Compound	Symmetry	Method	Volume [Å³/atom]
Ag2HfF6	P21/c	r²SCAN	16.9
Ti₁₂InSn₃	Pmmm, orthorhombic	r²SCAN	18.3